{"compound": "Li3InGa2O6", "space_group": "C2/m, No. 12", "system": "hydrogen interstitial (H_i)", "method": "the study of a defect in HSE06 (with r2SCAN+rVV10's lattice and size correction)", "formation energy of interstitial H⁺ at the valence-band top, from H2 gas, by HSE06 [eV]": -2.02}
{"compound": "Sr2CaHgMo4O16", "space_group": "P-4, No. 81", "system": "hydrogen interstitial (H_i)", "method": "the study of a defect in HSE06 (with r2SCAN+rVV10's lattice and size correction)", "formation energy of interstitial H⁺ at the valence-band top, from H2 gas, by HSE06 [eV]": -2.21}
{"compound": "κ-Ga2O3", "space_group": "Pna2_1, No. 33", "system": "hydrogen interstitial (H_i)", "method": "the study of a defect in HSE06 (with r2SCAN's lattice and size correction)", "formation energy of interstitial H⁺ at the valence-band top, from H2 gas, by HSE06 [eV]": -2.71}
{"compound": "Sr3LaAlNb4SiO14", "space_group": "P2_1, No. 4", "system": "hydrogen interstitial (H_i)", "method": "the study of a defect in HSE06 (with r2SCAN's lattice and size correction)", "formation energy of interstitial H⁺ at the valence-band top, from H2 gas, by HSE06 [eV]": 1.45}
{"compound": "HfTa2O3(PO4)2F2", "space_group": "Pc, No. 7", "system": "hydrogen interstitial (H_i)", "method": "the study of a defect in HSE06 (with r2SCAN+rVV10's lattice and size correction)", "formation energy of interstitial H⁺ at the valence-band top, from H2 gas, by HSE06 [eV]": -2.60}
{"compound": "TiSn7O16", "space_group": "C2", "system": "interstitial H", "method": "the study of a defect in HSE06 (with r2SCAN+rVV10's lattice and size correction)", "formation energy of interstitial H⁺ at the valence-band top, from H2 gas, by HSE06 [eV]": -2.62}